DFT results

AlN(0001), with three F for every four top Al atoms, surface Al atom (bonded to 3 N, and to C of the adsorbate; 1.8 Å below the adsorbate-free surface's top heavy atom; one of 2 alike) beside intact adsorbed SiMe3Cl, coverage 1.00 per nm² by HSE06 ΔSCF on r²SCAN+rVV10 geometries (remark: its lab check passed, but had no case like this; the slab has an unscreened polarization field; the slab's own field lowers the top's lines by roughly 0.55 eV against the substrate's; at best metastable, as a reacted form is lower; a bond of the surface opens) => Al 2p3/2 BE shift from the substrate signal 0.71 eV
bare amorphous Al2O3, surface Al atom (bonded to 3 O, and to N of the adsorbate; 0.2 Å below the adsorbate-free surface's top heavy atom) beside intact adsorbed NH3, coverage 0.90 per nm² by HSE06 ΔSCF on r²SCAN+rVV10 geometries (remark: one small patch, and a learned potential made the glass) => Al 2p3/2 BE shift from the substrate signal -0.62 eV